| formula | space group | case | experiment | theory | remark | result |
|---|---|---|---|---|---|---|
| β-Ga2O3 | C2/m | - | smallest direct gap 4.9 eV (β, ARPES) | GGA-PBEsol | - | computed E_g (direct) 2.232 eV |
| ST12 Ge (001) surface | - | H-capped slab of thickness 10.5 Å | - | GGA-PBEsol | - | computed E_g (direct) 1.237 eV |
| CoNiAl3 | R3m | Zn substituting for Ni, 25% Zn | - | AM05 | - | density of electronic states g(E) within roughly 0.4 eV on either side of the Fermi level 0.748 states/eV per atom; spin polarization near E_F -22.97 %; total spin magnetic moment of the cell 3.38 μ_B; largest on-site spin moment 1.036 μ_B |
| orthorhombic TiNiSi2 (100) surface | No. 31 | slab thickness = 7.6 Å | - | GGA-PBEsol | - | density of electronic states g(E) within roughly 0.2 eV on either side of the Fermi level 0.463 states/eV per atom |
| monoclinic PdTiMoS6 | No. 8 | - | - | PBE+D3(BJ) | - | density of electronic states g(E) within roughly 0.4 eV on either side of the Fermi level 0.241 states/eV per atom |
| Pb5S4Se | C2/m | - | - | GGA-PBE | - | lattice parameter a 14.18 Å; unit-cell parameter b 4.277 Å; c-axis lattice parameter 10.48 Å; crystal density 7.459 g cm⁻³; mean nearest-neighbour distance 3.005 Å; interaxial angle β in the conventional cell 119.5 degrees |
| wurtzite AlAs | - | - | AlAs (F-43m): band gap 2.16 eV (298 K) | HSE03 | - | computed largest spacing between adjacent energy levels near the Fermi level 2.326 eV; computed highest occupied to lowest unoccupied eigenvalue gap 2.326 eV |
| B11 ZrAg (110) surface | - | slab thickness = 4.9 Å | - | r²SCAN | - | work function Φ 4.0 eV |
| tetragonal Ga3AlP4 | No. 115 | - | - | GGA-PBEsol | - | lattice parameter a 3.852 Å; c-axis lattice parameter 10.88 Å |
| Pd2GeSi | Pmn21 | (010) surface, 11.6 Å film | - | r²SCAN | doubtful: it includes the strain energy of another functional's geometry | surface energy γ 1.4 J m⁻² |
| rutile TiO2 | No. 136 | neutral hydrogen interstitial defect (H_i), supercell size: 24 atoms, chemical potential limit: O-rich | - | GGA-PBEsol | - | energy of formation 0.2 eV |
| Al2SeS | P63mc | sheet, 3 layers | - | HSE | doubtful | electron affinity (EA) 3.9 eV |
| Pd (111) surface | - | slab thickness = 13.4 Å | Pd (fcc, Fm-3m): mean surface energy 2.1 J/m² | GGA-PBE | - | surface energy γ 1.3 J m⁻² |
| monoclinic Hf5Zr3Si8 | No. 5 | - | - | GGA-PBE | - | heat of formation -0.9 eV/atom |
| triclinic Ba4Se3S5 | No. 1 | arsenic dopant on a sulfur site (AsS) (site 4 of 5), 1 in every 15 substituted | - | r2SCAN+rVV10 | doubtful: it includes the strain energy of another functional's geometry | substitution energy E_sub 1.7 eV |
| tetragonal Mg3MnTe4 | No. 115 | - | - | GGA-PBE | - | lattice parameter a 4.561 Å; c-axis lattice parameter 12.90 Å |